Computed values

[vdW-DF3-opt1] Pt7PdGe3Si5 (Pm): density of states within about 0.4 eV of the Fermi energy = 0.271 states/eV per atom
[HSE] Ti₂N₂S (P6₃/mmc): density of states within about 0.4 eV of the Fermi energy = 0.012 states/eV per atom